First-principles data

When tetragonal Ti2SiO6 (P4_2/mnm, no. 136) is calculated with r²SCAN+U, the density ρ is 4.26 g/cc and the energy relative to the most stable decomposition products is 95 meV per atom.